Simulation summary

formula, space group, functional, result
UCrRbO6, "P21/c, #14", r²SCAN+U, hole effective mass along the b axis 19 m0
C13H9N3O6S2, P-1, r²SCAN+rVV10, m*h (5° off [1−10]) 18 m0